Task: estimate the LDA result for Cu3Pt2Y (space group Imm2) (remark: doubtful: it includes the strain energy of another functional's geometry).
Answer: formation energy -0.50 eV/atom

Task: estimate the PET-MAD-S 1.6 (machine-learned potential) result for PdGa6La (space group P4/mmm).
Answer: formation energy -0.58 eV/atom

Q: What does GGA-PBEsol give for BaSr2Ca3 (space group P4/mmm)?
A: The formation energy is 0.03 eV/atom.

Q: What does PET-MAD-S 1.6 (machine-learned potential) give for niobium gallium carbide (space group R-3m)?
A: The formation energy is -0.59 eV/atom.

Task: estimate the GGA-PBEsol result for BeGeAs2 (space group I-42d).
Answer: formation energy -0.16 eV/atom

Q: What does LDA give for LaAuO3 (space group Ama2)?
A: The formation energy is -2.25 eV/atom.

Task: estimate the HSE result for Al3CuNi2 (space group P-3m1).
Answer: formation energy -0.57 eV/atom

Q: What does r²SCAN give for YInSc2N4 (space group Cmmm)?
A: The formation energy is -1.54 eV/atom.

Task: estimate the GGA-PBEsol result for PdGe2 (space group Pnnm).
Answer: formation energy -0.29 eV/atom

Task: estimate the revTPSS result for Al5Co4Si3 (space group P-43m) (remark: doubtful: it includes the strain energy of another functional's geometry).
Answer: formation energy -0.35 eV/atom

Q: What does GGA-PBEsol give for GaCa2Sr (space group P4/mmm)?
A: The formation energy is -0.21 eV/atom.

Task: estimate the HSE result for VBaF6 (space group R-3m).
Answer: formation energy -3.55 eV/atom

Q: What does optB88-vdW give for Ca2ZnCdSi2 (space group C2/m) (remark: doubtful: it includes the strain energy of another functional's geometry)?
A: The formation energy is -0.43 eV/atom.

Q: What does SevenNet-l3i5 (machine-learned potential) give for CuZr4Mg (space group P4/mmm)?
A: The formation energy is -0.04 eV/atom.

Q: What does HSE06+D3(BJ) give for NbZr2S3Te3 (space group Cm)?
A: The formation energy is -1.21 eV/atom.

Task: estimate the PET-OMAD-S+D3(BJ) (machine-learned potential) result for BaTiAsPS8 (space group P3).
Answer: formation energy -0.89 eV/atom

Task: estimate the MACE-MPA-0 (machine-learned potential) result for InPdTa (space group Cmcm).
Answer: formation energy -0.13 eV/atom

Task: estimate the PBEsol+D3(BJ) result for Hg3STe2 (space group Cmc21) (remark: doubtful: it includes the strain energy of another functional's geometry).
Answer: formation energy -0.09 eV/atom

Q: What does r²SCAN give for SrBaRbO6Br (space group R3m)?
A: The formation energy is -1.37 eV/atom.

Q: What does LDA give for HfCuGeSi (space group P4/nmm)?
A: The formation energy is -0.52 eV/atom.

Task: estimate the PET-OMAD-S+D3(BJ) (machine-learned potential) result for GaInZnSe3Te (space group P1).
Answer: formation energy -0.46 eV/atom

Task: estimate the PET-MAD-S 1.6 (machine-learned potential) result for ordered In0.5Al0.5As0.75Sb0.25 (space group R3m).
Answer: formation energy -0.40 eV/atom

Q: What does rMS-RPBEl give for TaZnAl (space group P4/nmm) (remark: doubtful: it includes the strain energy of another functional's geometry)?
A: The formation energy is -0.09 eV/atom.

Q: What does rSCAN give for ZnLiCsTe2 (space group I-4m2)?
A: The formation energy is -1.03 eV/atom.

Task: estimate the HSE result for Ga5InBAs7 (space group R3m).
Answer: formation energy -0.27 eV/atom

Q: What does HSE give for AuTiZr2N (space group P4/mmm) (remark: doubtful: it includes the strain energy of another functional's geometry)?
A: The formation energy is -1.10 eV/atom.

Task: estimate the RPA@r2SCAN result for WTaCN (space group Pmm2).
Answer: formation energy -0.71 eV/atom

Q: What does GGA-PBEsol give for PdAuZn (space group I4mm)?
A: The formation energy is -0.35 eV/atom.

Q: What does GGA-PBEsol give for ordered GaP0.125As0.625Sb0.25 (space group R3m)?
A: The formation energy is -0.24 eV/atom.

Task: estimate the GGA-PBEsol result for MgZn2STeSe (space group C2).
Answer: formation energy -0.77 eV/atom

Q: What does r2SCAN+D3(BJ)-ATM give for Lu2YF3Br6 (space group C2/m)?
A: The formation energy is -3.00 eV/atom.

Task: estimate the r2SCAN+rVV10 result for iron carbodiimide (space group R-3m).
Answer: formation energy -0.01 eV/atom